HfTiSi2As2 (P4mm, tetragonal) by r²SCAN → quadrupole coupling size (Ti) 5.26 MHz, highest NQR line (Ti) 1.13 MHz, field gradient Vzz (Si) -4.46 ×10²¹ V/m², field gradient's asymmetry (Si) 0.12
YScZn2Sn2 (P6_3/mmc, hexagonal) by r²SCAN → colour CIELAB (L*) 78, colour CIELAB (a*) -1, colour CIELAB (b*) 1, colour CIELAB (C*) 2